compound & space group & method & remark & top optical phonon [cm-1] \\
\hline
Y$_4$Au$_3$Li & P4/mmm & PET-OMat-S (machine-learned potential) & without LO-TO splitting & 318 \\